Simulation summary

BPS₄(100) slab [I-4], 7.9 Å slab / r2SCAN meta-GGA / surface energy 0.65 J/m^2